orthorhombic hafnium(IV) oxide (space group Pca2$_{1}$), N at the O position complexed with interstitial H, q = -1, S = 1/2, 3-fold coordinated O site with a mean Hf–O distance of 2.10 Å, approximate C1 symmetry by HSE06 hybrid DFT (remark: this charge is never the stable one; the electron may be partly the host's own) => net unpaired spin on all hydrogen atoms combined 0.01 electrons, net unpaired spin on all hafnium atoms combined 0.64 electrons, net unpaired spin on all nitrogen atoms combined 0.00 electrons, net unpaired spin on all oxygen atoms combined 0.35 electrons
tetragonal strontium titanium trioxide (space group I4/mcm), Mg at the Ti position complexed with interstitial H, q = 0, S = 1/2, approximately C1 symmetry by DD-PBE0 on HSE06 geometries (remark: this charge is never the stable one; some of the distortion may be the host's own) => net unpaired spin on all hydrogen atoms combined 0.00 electrons, net unpaired spin on all magnesium atoms combined 0.00 electrons, net unpaired spin on all oxygen atoms combined 1.06 electrons, net unpaired spin on all strontium atoms combined -0.01 electrons, net unpaired spin on all titanium atoms combined -0.05 electrons